Computed values

When aniline adsorbed on amorphous SiO2 with 4.1 Si-CH3 per nm² (non-dissociative adsorption, θ = 0.69 nm⁻²) is calculated with RPBE-D3//r²SCAN+rVV10 (remark: not checked against measurements; one small patch, and a learned potential made the glass), the adsorbate binding energy E_b (more negative = stronger binding) is -0.78 eV. When EtSH adsorbed on amorphous Al2O3 with 7.2 OH per nm² (non-dissociative adsorption, θ = 0.90 nm⁻²) is calculated with rev-vdW-DF2//r²SCAN+rVV10 (remark: not checked against measurements; one small patch, and a learned potential made the glass; the surface is metastable, as it has a lower form), the adsorbate binding energy E_b (more negative = stronger binding) is -0.77 eV. We ran RPBE on atomic N adsorbed on bare C54-TiSi2(001) (surface concentration 0.64E14 cm-2) (remark: not checked against measurements; may include a relaxation of the slab itself; the thin slab distorts; the surface is metastable, as it has a lower form) and found that its adsorbate binding energy E_b (more negative = stronger binding) is -6.35 eV and its adsorption energy referenced to half a gas-phase N2 molecule is -1.29 eV. When HfCl4/Si(111):F, with each top-layer Si bonded to a single F (non-dissociative adsorption, θ = 0.87 nm⁻²) is calculated with CCSD(T)-corrected RPA+rSE//r²SCAN+rVV10 (remark: not checked against measurements; an idealized termination; at best metastable, as a reacted form is lower in r2SCAN+rVV10), the adsorbate binding energy E_b (more negative = stronger binding) is -0.34 eV. When Sb(SiMe3)3 adsorbed on bare Cu(111) (non-dissociative adsorption, θ = 0.67 nm⁻²) is calculated with rev-vdW-DF2 (remark: the same calculation in r2SCAN+rVV10 missed its lab check), the adsorbate binding energy E_b (more negative = stronger binding) is -1.73 eV. When N2H4 adsorbed on Mo(110) precovered with 10.7 O per nm² (1.12 nm² cell) is calculated with rev-vdW-DF2 (remark: this method missed its lab check on clean surfaces; the layer has a lower arrangement that the search missed), the adsorption energy ΔE_ads (exothermic negative) is -1.96 eV and the coverage-induced change in adsorption energy from the clean surface (positive if weaker) is -0.23 eV. When MoCl5 adsorbed on the chlorine-terminated Si0.5Ge0.5(100) surface with a (2×1) dimer reconstruction and a single Cl on each dimer atom (non-dissociative adsorption, θ = 0.82 nm⁻²) is calculated with HSE06-D3//r²SCAN+rVV10 (remark: not checked against measurements; one random arrangement of the alloy), the adsorbate binding energy E_b (more negative = stronger binding) is -0.53 eV. We ran RPBE//rev-vdW-DF2 on CH3CHCHC(CH3)O adsorbed on Al-terminated RuAl(100) (remark: the same calculation in rev-vdW-DF2 missed its lab check) and found that its adsorption energy ΔE_ads (exothermic negative) is -1.60 eV and its formation energy E_f with respect to gaseous CH4, H2O and H2 is 4.36 eV. We ran ωB97M-V//r²SCAN+rVV10 on EtCOOH adsorbed on bare anatase TiO2(101) (non-dissociative adsorption, θ = 0.86 nm⁻²) and found that its adsorbate binding energy E_b (more negative = stronger binding) is -1.42 eV. We ran rev-vdW-DF2//r²SCAN+rVV10 on SiH2(NEt2)2 adsorbed on fluorinated monoclinic HfO2(-111), with 18.3 F per nm² (coverage 0.57 per nm², intact) (remark: not checked against measurements; the surface is metastable, as it has a lower form; a bond of the surface opens) and found that its adsorbate binding energy E_b (more negative = stronger binding) is -1.17 eV. We ran ωB97M-V//r²SCAN+rVV10 on C2H4 adsorbed on a freestanding MoS2 monolayer with one S vacancy per 16 top-layer S sites (non-dissociative adsorption, θ = 0.72 nm⁻²) (remark: not checked against measurements) and found that its adsorbate binding energy E_b (more negative = stronger binding) is -0.30 eV. We ran r²SCAN+rVV10//rev-vdW-DF2 on adsorbed HN(CH3)2 on Si/Ti-terminated Ti5Si3(0001) (remark: the same calculation in rev-vdW-DF2 missed its lab check; run without spin, with rev-vdW-DF2's change with spin added; the program warned about an electronic state) and found that its adsorption energy ΔE_ads (exothermic negative) is -1.53 eV and its formation energy E_f with respect to gaseous CH4, NH3 and H2 is 0.59 eV. We ran HSE06-D3//r²SCAN+rVV10 on thiophene adsorbed on β-Si3N4(0001) with 6.0 F and 6.0 NH per nm² (non-dissociative adsorption, θ = 0.67 nm⁻²) (remark: not checked against measurements) and found that its adsorbate binding energy E_b (more negative = stronger binding) is -0.54 eV. We ran rev-vdW-DF2 on SiF4 on Ru(0001) precovered with 0.25 ML O in hcp sites, (2×2) cell (non-dissociative adsorption, θ = 0.99 nm⁻²) (remark: not checked against measurements) and found that its adsorbate binding energy E_b (more negative = stronger binding) is -0.28 eV. We ran RPBE//rev-vdW-DF2 on CH3C(CH3)NH(ads) on Rh(111) (remark: the same calculation in rev-vdW-DF2 missed its lab check) and found that its adsorption energy ΔE_ads (exothermic negative) is -0.24 eV and its formation energy E_f with respect to gaseous CH4, NH3 and H2 is 3.24 eV. We ran RPBE//rev-vdW-DF2 on Si2H6 adsorbed on Si-terminated TaSi2(10-12) precovered with 6.5 I per nm² (1.53 nm² cell) (remark: the same calculation in rev-vdW-DF2 missed its lab check on clean surfaces; the surface itself rearranges; an adsorbed state may be short-lived; the search may have missed a lower arrangement of the layer) and found that its adsorption energy ΔE_ads (exothermic negative) is 0.15 eV. We ran ωB97M-V//r²SCAN+rVV10 on MeSO3H adsorbed on bare monoclinic WO3(001) (non-dissociative adsorption, θ = 0.92 nm⁻²) (remark: not checked against measurements) and found that its adsorbate binding energy E_b (more negative = stronger binding) is -1.44 eV. We ran r²SCAN+rVV10 on SiH2I2 on Ir(111) precovered with 0.25 ML O in fcc sites, (2×2) cell (non-dissociative adsorption, θ = 0.98 nm⁻²) (remark: not checked against measurements; at best metastable, as a reacted form is lower in r2SCAN+rVV10) and found that its adsorbate binding energy E_b (more negative = stronger binding) is -1.39 eV. We ran r²SCAN+rVV10 on HCl adsorbed on 4H-SiC(0001), with one H on each top Si atom (coverage 1.02 per nm², intact) (remark: not checked against measurements) and found that its adsorbate binding energy E_b (more negative = stronger binding) is -0.11 eV. When N2 adsorbed on hydroxylated bixbyite Y2O3(111), with 3.1 bridging OH per nm² (coverage 0.52 per nm², intact) is calculated with rev-vdW-DF2//r²SCAN+rVV10 (remark: not checked against measurements), the adsorbate binding energy E_b (more negative = stronger binding) is -0.22 eV. When atomic H adsorbed on TiN(111), with a full layer of F in the places of the next N (surface concentration 1.08E14 cm-2) is calculated with r²SCAN+rVV10 (remark: not checked against measurements; an idealized termination; a bond of the surface opens), the adsorbate binding energy E_b (more negative = stronger binding) is -1.46 eV and the adsorption energy referenced to half a gas-phase H2 molecule is 0.88 eV. We ran RPBE//rev-vdW-DF2 on CuCl on chlorine-covered, Al-terminated θ-CuAl2(001) (Cl coverage 5.5 nm⁻²) (simulation cell of 1.46 nm² in the surface plane) (remark: the same calculation in rev-vdW-DF2 missed its lab check on clean surfaces; the layer rearranges into a higher form than its reference, and a lower one may exist) and found that its adsorption energy ΔE_ads (exothermic negative) is -1.84 eV. When HCl adsorption on Ge(100)-2×1 with a single H on each atom of every dimer (non-dissociative adsorption, θ = 0.78 nm⁻²) is calculated with RPA+rSE@PBEsol//r²SCAN+rVV10 (remark: not checked against measurements), the adsorbate binding energy E_b (more negative = stronger binding) is -0.20 eV. We ran HSE06-D3//r²SCAN+rVV10 on GaCl3 adsorbed on the hydroxylated (0001) surface of wurtzite ZnO with 5.6 bridging OH per nm² (non-dissociative adsorption, θ = 0.92 nm⁻²) (remark: not checked against measurements; partly dissociated, with a bond stretched by over 18%; the slab has an unscreened polarization field; counts from the monomer, though the vapour can be largely dimers; at best metastable, as a reacted form is lower in r2SCAN+rVV10; a bond of the surface opens) and found that its adsorbate binding energy E_b (more negative = stronger binding) is -3.35 eV.